[DD-RSH-CAM] 2H-MoS2 (P6_3/mmc), Co-on-Mo substitution (Co_{Mo}): r_min(Co–S), charge state q = 0 = 2.42 Å, displacement of Co from the lattice site in charge state 0 = 0.06 Å, r_min(Co–S), charge state q = -1 = 2.42 Å, displacement of Co from the lattice site in charge state -1 = 0.04 Å, r_min(Co–S), charge state q = -2 = 2.42 Å, displacement of Co from the lattice site in charge state -2 = 0.03 Å
[ωB97M-V//ωB97X-D3(BJ)] gaseous ZrCp(NMe2)2, name: (cyclopentadienyl)bis(dimethylamido)zirconium (remark: not checked against measurements): vertical IP = 5.40 eV, adiabatic ionization energy = 5.26 eV
[HSE06 on r2SCAN+rVV10 geometries] AlN (wurtzite), Y content 33.3% of cation sites, (0001) film at 0% biaxial strain, one quasi-random Al32Y16N48 cell (remark: this method missed its lab check): computed bandgap (counting any defect levels) = 3.9 eV
[RPBE + transition-state theory with a kT/h prefactor] silicon dangling bond with two Si neighbors and one O neighbor, near the interface of a HfO2/SiO2 bilayer on Si(001), 0.5 Å into the Si from interface 4, the lower (001) face of Si against SiO2, total charge 0, reaction: among the atoms of Si-H + HF, a step that breaks Si-H, O-H and Hf-F and forms Si-F, Hf-H and H-H (remark: one path at one site in one model; a more direct path may be much lower; the start differs between HSE06 and r2SCAN; not checked against measurements): log10(k_forward [s⁻¹]), ZPE included, at 125 °C = -4.8, log10(k_forward [s⁻¹]), ZPE included, at 400 °C = 2.7